{"formula": "bare Ir(111)", "case": "surface Ir atom (bonded to 9 Ir, and to N of the adsorbate; 0.2 Å above the adsorbate-free surface's top heavy atom) beside reacted Co(CO)3(NO) (split into C2CoNO3 (on Ir) and CO (on Ir)), coverage 0.98 per nm²", "xc": "RPBE ΔSCF on r²SCAN+rVV10 geometries", "remark": "its lab check passed, but had no case like this; other products may be lower", "BE(Ir 4f7/2) relative to the Fermi edge with single-line experimental calibration [eV]": 60.85, "XPS chemical shift of Ir 4f7/2 from the substrate component [eV]": 0.05}